DFT results

We ran PET-OMat-S (machine-learned potential) on MgSe₂ (C2/m) and found that its energy relative to the Pnnm structure is 55.32 meV/atom.